Calculated properties

## GaTlSeTe (Fmmm)
DFT (r2SCAN) results
hole conductivity effective mass (directional harmonic mean): 0.386 m_e

## AlSe, freestanding sheet, constrained to the GaSe lattice
DFT (PBEsol) results
hole conductivity effective mass (directional harmonic mean): 2.563 m_e

## Pb8Cd2S5Te5 (Cm), +2% uniaxial strain along [100]
DFT (r2SCAN) results
remark: doubtful
hole conductivity effective mass (directional harmonic mean): 0.558 m_e

## Ga2In3ScN6 (Cm)
BLYP results
remark: doubtful
hole conductivity effective mass (directional harmonic mean): 1.292 m_e